r2SCAN gives α-Mg₃N₂ a hole Fröhlich mass of 11 mₑ and a Fröhlich effective mass for electrons of 0.22 mₑ.

r2SCAN predicts that YOF (space group P2₁/c) has a hole Fröhlich mass of 2.8 mₑ and a Fröhlich effective mass for electrons of 0.55 mₑ.

r2SCAN gives ordered Cd₀.₇₅Zn₀.₂₅Te (space group P4̄3m) a hole Fröhlich mass of 0.57 mₑ and a Fröhlich effective mass for electrons of 0.098 mₑ.

r2SCAN predicts that ordered Ga₀.₂₅Al₀.₇₅N (space group Pmn2₁) has a hole Fröhlich mass of 1.5 mₑ and a Fröhlich effective mass for electrons of 0.30 mₑ.

r2SCAN predicts that nowackiite (Cu₆Zn₃As₄S₁₂) has a hole Fröhlich mass of 0.69 mₑ and a Fröhlich effective mass for electrons of 0.64 mₑ.

r2SCAN predicts that 2-MnP₄ has a hole Fröhlich mass of 1.4 mₑ and a Fröhlich effective mass for electrons of 1.3 mₑ.

r2SCAN gives Mg₃Nb₂O₈ (space group C2/m) a hole Fröhlich mass of 3.9 mₑ and a Fröhlich effective mass for electrons of 3.4 mₑ.

r2SCAN gives La₆MoO₁₂ (space group R3̄) a hole Fröhlich mass of 6.4 mₑ and a Fröhlich effective mass for electrons of 13 mₑ.

r2SCAN predicts that AgCu₃In₄Te₈ (space group P1) has a hole Fröhlich mass of 0.44 mₑ and a Fröhlich effective mass for electrons of 0.054 mₑ.

r2SCAN predicts that Ba₃SbP (space group P2₁/c) has a hole Fröhlich mass of 4.0 mₑ and a Fröhlich effective mass for electrons of 1.1 mₑ.

r2SCAN gives CdZn₂O₃ (space group Cc) a hole Fröhlich mass of 1.5 mₑ and a Fröhlich effective mass for electrons of 0.13 mₑ.

r2SCAN predicts that YAlO₃ (space group Pnma) has a hole Fröhlich mass of 2.1 mₑ and a Fröhlich effective mass for electrons of 2.1 mₑ.

r2SCAN gives ordered In₀.₁₂₅Al₀.₈₇₅N (space group Cm) a hole Fröhlich mass of 2.8 mₑ and a Fröhlich effective mass for electrons of 0.30 mₑ.

r2SCAN gives SrPdF₄ (space group I4/mcm) (remark: By 300 K the gap moves by over half of itself, which is too much for a theory of second order) a hole Fröhlich mass of 6.1 mₑ and a Fröhlich effective mass for electrons of 2.2 mₑ.

r2SCAN predicts that Na₂TiI₆ (space group P2₁/c) has a hole Fröhlich mass of 1.1 mₑ and a Fröhlich effective mass for electrons of 1.7 mₑ.

r2SCAN gives Ag2CdZn3Ga2S8 (space group P1) a hole Fröhlich mass of 1.1 mₑ and a Fröhlich effective mass for electrons of 0.19 mₑ.

r2SCAN predicts that ordered Mg₀.₂₅Cd₀.₇₅Te (space group P4̄3m) has a hole Fröhlich mass of 0.66 mₑ and a Fröhlich effective mass for electrons of 0.13 mₑ.

r2SCAN predicts that 1T-PtS₂ has a hole Fröhlich mass of 0.61 mₑ and a Fröhlich effective mass for electrons of 0.34 mₑ.

r2SCAN predicts that beta-Y₂Si₂O₇ (space group C2/m) has a hole Fröhlich mass of 3.4 mₑ and a Fröhlich effective mass for electrons of 0.56 mₑ.

r2SCAN gives CdAlAsSe (space group R3m) a hole Fröhlich mass of 0.55 mₑ and a Fröhlich effective mass for electrons of 0.12 mₑ.

r2SCAN predicts that orthorhombic BeSiN2 (space group Pna21) has a hole Fröhlich mass of 2.2 mₑ and a Fröhlich effective mass for electrons of 0.49 mₑ.

r2SCAN predicts that chalcopyrite BeGeAs₂ has a hole Fröhlich mass of 0.35 mₑ and a Fröhlich effective mass for electrons of 0.33 mₑ.

r2SCAN predicts that Sb₂AsS₂ (space group C2/m) has a hole Fröhlich mass of 0.39 mₑ and a Fröhlich effective mass for electrons of 0.30 mₑ.

r2SCAN predicts that stannite Cu₂BeSnS₄ has a hole Fröhlich mass of 0.65 mₑ and a Fröhlich effective mass for electrons of 0.18 mₑ.